According to PBEsol, monoclinic ordered Ta₀.₅Nb₀.₅Bi (space group #8) has a formation energy of 0.4 eV per atom.
According to PBEsol, PbSrZr2O6 (space group Pmm2) (remark: doubtful: it includes the strain energy of another functional's geometry) has a formation energy of -3.0 eV per atom.
According to PBE+U, triclinic Cd₃VRhO₆ (space group #2) has a formation energy of -1.5 eV per atom.
In the lab, ZnSe (F-43m) shows a formation enthalpy of -163 kJ/mol. At the PBE level, wurtzite ZnSe (space group P63mc) shows a formation energy of -0.7 eV per atom.